Computed values

According to r2SCAN-D4//rev-vdW-DF2, gaseous Be2Cl4 in the saturated vapor over solid BeCl2 (framework structure, space group I41/acd, 16 formula units per primitive cell) (remark: the same calculation in rev-vdW-DF2 missed its lab check on differences between like compounds; melting and decomposition are ignored) has a mol. frac. at temp. where VP is 1 Torr of 0.41.
At the RPBE//r2SCAN+rVV10 level, the reaction Si2H6(g) → SiH3* + SiH3* (dissociative adsorption; SiH3 goes to the P atom and SiH3 to the In atom) at the two atoms of one dimer (bare In and bare P) on clean InP(001) with the (2×4) mixed-dimer reconstruction (2.77 nm² slab cell) (remark: r2SCAN+rVV10 missed its lab check on barriers; the path's product lies well above the lowest) shows an activation energy for the back reaction of 0.71 eV.
At the RPBE on rescaled r2SCAN geometries level, the substitutional-interstitial Ru-O pair (Ru on the Mo site) in molybdenum (Mo) in Im-3m (108-site supercell, pair distance 2.75 Å, no shared host neighbors, O coordinated to 5 Mo) (remark: not checked against measurements; the interaction reaches far, so further shells and periodic images may matter) shows a pair binding energy (positive when binding is favorable) of 0.217 eV.
At the BEEF-vdW on rescaled rev-vdW-DF2 geometries level, subsurface interstitial O under the Pd(111) surface (the most weakly bound atom of an adsorbed layer of 15.1 O atoms/nm² (9 per cell), with the others left on the surface, most stable site 2.15 to 4.3 Å deep) (remark: the same calculation in rev-vdW-DF2 missed its lab check on pure metals; metastable, as a structure with a displaced host atom lies over 1 eV lower; reference state: metastable, as a structure with a displaced host atom lies over 1 eV lower) shows a relative energy (on-surface oxygen taken as zero) of -0.61 eV.
At the r2SCAN+rVV10//rev-vdW-DF2 level, the reaction MoBr4* → MoBr3* + Br* on Si-terminated tetragonal MoSi2(112) precovered with 6.5 CH3 per nm² (1.24 nm² cell) (remark: the same calculation in rev-vdW-DF2 missed its lab check on clean surfaces' barriers; the layer has a lower arrangement that the search missed; the surface itself rearranges; the layer rearranges into a higher form than its reference, and a lower one may exist; may include a further rebuilding of the surface) shows a transition-state energy relative to the gas-phase reactant of 0.82 eV.
At the GGA-PBEsol level, the solute element Mo at the (111)-oriented free surface of rhodium (Rh) in Fm-3m (fcc-site adsorption of atomic Mo on the terrace, line density 1 per 8.0 Å of step, non-reconstructed (332) vicinal face with close-packed B steps (triangular risers), 12.3 Å terrace width) shows a perpendicular distance d_⊥ above the bulk-terminated terrace of 1.63 Å and a minimum Mo-Rh distance of 2.28 Å.
At the ωB97M-V//r2SCAN+rVV10 level, the reaction Zr(CH3COO)4* + 4 H* (on O) → Zr vacancy holding 4 H + Zr(CH3COO)4(g) at a top Zr atom (originally bonded to 6 O) on bare (-111) surface of monoclinic ZrO2 (lateral cell area of 1.33 nm²) (remark: not checked against measurements; a state may be metastable) shows a desorption energy (E_des) of the etch product of 5.75 eV.
At the rev-vdW-DF2 on r2SCAN+rVV10 geometries level, the reaction Si-N + HBr → Si-Br + H-N of one molecule with one Si-N bond in Si-rich a-SiN:H with 13 at.% H (Si52N56H16 model) (cleavage of one typical 1.75 Å bond between the attacked Si (bonded to 1 H, 3 N) and N (bonded to 3 Si, at 108° and 133° to the cleaved bond)) (remark: the same calculation in r2SCAN+rVV10 missed its lab check on reaction energies; the glass is a bond-switching model) shows a reaction energy ΔE referenced to the isolated molecule and the bare glass, negative if favorable of 0.47 eV.
At the HSE06 level, the S_Si–Sn_Si complex in silicon (Si) (global-minimum configuration found for each charge state) shows a formation energy relative to the unstrained crystal at -1.5% hydrostatic volume strain, charge +1, Fermi energy at the valence band edge of 100 meV, a formation energy relative to the unstrained crystal at +1.5% hydrostatic volume strain, charge +1, Fermi energy at the valence band edge of -100 meV, a formation energy relative to the unstrained crystal at -2% biaxial strain in the (001) plane, most stable orientation, defect charge +1, Fermi energy at the valence band edge of 219 meV, a formation energy relative to the unstrained crystal at +2% biaxial strain in the (001) plane, most stable orientation, defect charge +1, Fermi energy at the valence band edge of -41 meV, a ΔE_form (-1% strain, uniaxial stress ∥ [110], q = +1, E_F at VBM, most stable orientation) of 99 meV and a ΔE_form (+1% strain, uniaxial stress ∥ [110], q = +1, E_F at VBM, most stable orientation) of -21 meV.
At the ωB97X-D3(BJ) level, the transition state of the gas-phase silylation SiH2I2 + SiH2Cl2 → SiHCl2SiHI2 + H2 (singlet path) shows a H-Si distance (shorter breaking bond) of 1.69 Å, a H-Si Mayer bond order (shorter breaking bond) of 0.44, a H-Si distance (longer breaking bond) of 1.94 Å, a H-Si Mayer bond order (longer breaking bond) of 0.19, an interatomic distance of the nascent Si-Si bond of 2.57 Å and a Mayer bond order of the forming Si-Si bond of 0.60.
At the PBEsol on HSE06 geometries level, Sr on Hf's site next to Ti on Hf's site in monoclinic HfO2 in P21/c (charge -1, spin 1/2, about C1 symmetry, nucleus: Sr with 7 O at 2.27 to 2.55 Å, part of the defect, 4.45 Å from the atom with the most spin) (remark: this charge is never the stable one) shows an atomic spin population (Voronoi partitioning) of 0.009 electrons.
According to r2SCAN+rVV10, wurtzite GaN with 8.33% Ca and 8.33% Ti on the cation sublattice ((0001) epitaxial film, biaxial strain of -2%, alloy modelled by one Ga40Ca4Ti4N48 SQS, spatially uniform P reversal passing through hexagonal BN-like layers) has a V‡ per cation site of 22.92 Å³, a transition-state c/a ratio of 1.655 and a calculated bandgap energy (at the transition state) of 2.1 eV.